## Ru₅Pt₂Si₂Ge₂ (P3m1, No. 156)
PET-OMat-S (machine-learned potential) results
single-crystal elastic constant C44: 9.84 GPa
Voigt-Reuss-Hill Poisson ratio ν_VRH: 0.431

## In5Ga2SbN8 (P3m1)
MACE-MPA-0 (machine-learned potential) results
single-crystal elastic constant C44: 5.09 GPa
Voigt-Reuss-Hill Poisson ratio ν_VRH: 0.419

## In6BAs7 (R3m)
MACE-MPA-0 (machine-learned potential) results
single-crystal elastic constant C44: 16.00 GPa
Voigt-Reuss-Hill Poisson ratio ν_VRH: 0.345
theoretical Vickers hardness (H_v, empirical model): 2.883 GPa
speed of sound (longitudinal, polycrystalline): 3.915 km/s
polycrystalline shear wave velocity: 1.903 km/s
Debye temperature (elastic): 210.8 K

## Cu3Ga (Fm-3m), on the lattice of Co3Ga
r2SCAN results
single-crystal elastic constant C44: 130.0 GPa
Voigt-Reuss-Hill Poisson ratio ν_VRH: 0.398

## In4P2AsSb (P3m1)
PET-OMat-S (machine-learned potential) results
single-crystal elastic constant C44: 14.96 GPa
Voigt-Reuss-Hill Poisson ratio ν_VRH: 0.319
theoretical Vickers hardness (H_v, empirical model): 2.915 GPa
speed of sound (longitudinal, polycrystalline): 3.805 km/s
polycrystalline shear wave velocity: 1.960 km/s
Debye temperature (elastic): 211.1 K

## Sc₄Li₃Zn (P4/mmm, No. 123)
MACE-MPA-0 (machine-learned potential) results
single-crystal elastic constant C44: 30.74 GPa
Voigt-Reuss-Hill Poisson ratio ν_VRH: 0.263
speed of sound (longitudinal, polycrystalline): 5.034 km/s
polycrystalline shear wave velocity: 2.857 km/s
Debye temperature (elastic): 345.7 K

## LiVSe₂ (P-3m1, No. 164), at 4 GPa
PET-OMat-S (machine-learned potential) results
single-crystal elastic constant C44: 41.59 GPa
Voigt-Reuss-Hill Poisson ratio ν_VRH: 0.347
speed of sound (longitudinal, polycrystalline): 4.210 km/s
polycrystalline shear wave velocity: 2.038 km/s
Debye temperature (elastic): 263.4 K

## BiNi₂GaO₆ (R3, No. 146)
MACE-MPA-0 (machine-learned potential) results
single-crystal elastic constant C44: 75.54 GPa
Voigt-Reuss-Hill Poisson ratio ν_VRH: 0.309
speed of sound (longitudinal, polycrystalline): 6.176 km/s
polycrystalline shear wave velocity: 3.247 km/s
Debye temperature (elastic): 482.8 K

## Ba4CuAuBi2 (P4/mmm)
PET-OMat-S (machine-learned potential) results
single-crystal elastic constant C44: 10.25 GPa
Voigt-Reuss-Hill Poisson ratio ν_VRH: 0.292
speed of sound (longitudinal, polycrystalline): 2.533 km/s
polycrystalline shear wave velocity: 1.372 km/s
Debye temperature (elastic): 136.6 K

## VIn₄ (Im-3m, No. 229)
PBEsol results
single-crystal elastic constant C44: 43.05 GPa
maximum site-projected spin moment: 0.753 Bohr magnetons
Voigt-Reuss-Hill Poisson ratio ν_VRH: 0.251
speed of sound (longitudinal, polycrystalline): 4.156 km/s
polycrystalline shear wave velocity: 2.398 km/s
Debye temperature (elastic): 273.3 K

## Nb₂MoWS₁₀ (P-4m2, No. 115)
PET-OMAD-S (machine-learned potential) results
single-crystal elastic constant C44: 18.11 GPa
Voigt-Reuss-Hill Poisson ratio ν_VRH: 0.334
speed of sound (longitudinal, polycrystalline): 4.511 km/s
polycrystalline shear wave velocity: 2.255 km/s
Debye temperature (elastic): 259.8 K

## Ga6O (R-3m)
PBEsol results
single-crystal elastic constant C44: 28.73 GPa
Voigt-Reuss-Hill Poisson ratio ν_VRH: 0.250
speed of sound (longitudinal, polycrystalline): 4.565 km/s
polycrystalline shear wave velocity: 2.636 km/s
Debye temperature (elastic): 318.9 K

## Sr₃Sc₂O₇ (I4/mmm, No. 139)
MACE-MPA-0 (machine-learned potential) results
single-crystal elastic constant C44: 27.53 GPa
Voigt-Reuss-Hill Poisson ratio ν_VRH: 0.327
speed of sound (longitudinal, polycrystalline): 6.132 km/s
polycrystalline shear wave velocity: 3.107 km/s
Debye temperature (elastic): 422.0 K

## RbLi2LaCl6 (R-3)
SevenNet-l3i5 (machine-learned potential) results
single-crystal elastic constant C44: 4.46 GPa
Voigt-Reuss-Hill Poisson ratio ν_VRH: 0.309
speed of sound (longitudinal, polycrystalline): 2.978 km/s
polycrystalline shear wave velocity: 1.566 km/s
Debye temperature (elastic): 164.6 K

## Li₂PtAl (F-43m, No. 216)
AM05 results
single-crystal elastic constant C44: 66.14 GPa
Voigt-Reuss-Hill Poisson ratio ν_VRH: 0.304
speed of sound (longitudinal, polycrystalline): 4.464 km/s
polycrystalline shear wave velocity: 2.369 km/s
Debye temperature (elastic): 331.4 K

## Mg₅Zr₄ (I4/mmm, No. 139)
EAM (force field) results
single-crystal elastic constant C44: 53.10 GPa
Voigt-Reuss-Hill Poisson ratio ν_VRH: 0.345
speed of sound (longitudinal, polycrystalline): 5.362 km/s
polycrystalline shear wave velocity: 2.607 km/s
Debye temperature (elastic): 311.6 K

## HfNbCPb (P-3m1)
PET-OMAD-S (machine-learned potential) results
single-crystal elastic constant C44: 66.63 GPa
Voigt-Reuss-Hill Poisson ratio ν_VRH: 0.280
speed of sound (longitudinal, polycrystalline): 4.284 km/s
polycrystalline shear wave velocity: 2.368 km/s
Debye temperature (elastic): 306.2 K

## Cu₈Ge (I4/mmm, No. 139)
PET-MAD-S 1.6 (machine-learned potential) results
single-crystal elastic constant C44: 80.29 GPa
Voigt-Reuss-Hill Poisson ratio ν_VRH: 0.325
speed of sound (longitudinal, polycrystalline): 4.639 km/s
polycrystalline shear wave velocity: 2.360 km/s
Debye temperature (elastic): 345.2 K

## HfTi₄W₅ (P4/mmm, No. 123)
SevenNet-0 (machine-learned potential) results
single-crystal elastic constant C44: 43.20 GPa
Voigt-Reuss-Hill Poisson ratio ν_VRH: 0.410
speed of sound (longitudinal, polycrystalline): 4.448 km/s
polycrystalline shear wave velocity: 1.738 km/s
Debye temperature (elastic): 230.8 K

## titanium monosulfide (I4₁md, No. 109)
PBEsol results
single-crystal elastic constant C44: 108.4 GPa
Voigt-Reuss-Hill Poisson ratio ν_VRH: 0.214
speed of sound (longitudinal, polycrystalline): 8.188 km/s
polycrystalline shear wave velocity: 4.941 km/s
Debye temperature (elastic): 669.8 K

## tricopper silicide (Fm-3m, No. 225)
HSE06 results
single-crystal elastic constant C44: 91.68 GPa
Voigt-Reuss-Hill Poisson ratio ν_VRH: 0.392

## CrFe₄Rh (F-43m, No. 216)
LDA results
remark: doubtful
single-crystal elastic constant C44: 154.8 GPa
maximum site-projected spin moment: 1.546 Bohr magnetons
MAE (positive for easy axis): 0.000 meV per atom
uniaxial magnetocrystalline anisotropy constant K_u (positive for easy axis): 0.000 MJ/m³
orbital moment m_orb of the most strongly magnetic element: 0.012 Bohr magnetons
Voigt-Reuss-Hill Poisson ratio ν_VRH: 0.261

## NpRu₂Si₂ (I4/mmm, No. 139)
MACE-MPA-0 (machine-learned potential) results
single-crystal elastic constant C44: 44.58 GPa
Voigt-Reuss-Hill Poisson ratio ν_VRH: 0.342

## Cd₃HgZn₄Te₈ (R3m, No. 160)
Stillinger-Weber (force field) results
single-crystal elastic constant C44: 15.89 GPa
Voigt-Reuss-Hill Poisson ratio ν_VRH: 0.322
speed of sound (longitudinal, polycrystalline): 3.496 km/s
polycrystalline shear wave velocity: 1.792 km/s
Debye temperature (elastic): 190.3 K